PET-MAD-S 1.6+D3(BJ) (machine-learned potential) run on CdAl4Sb4Se (No. 160), uniaxial strain ∥ [11-20]: +2.4% finished: volume = 29 Å³/atom